First-principles data

ordered CdS₀.₂Te₀.₈ [I-4m2]
functional: DFT-PBEsol
remark: without LO-TO splitting
highest zone-center phonon frequency: 231 cm-1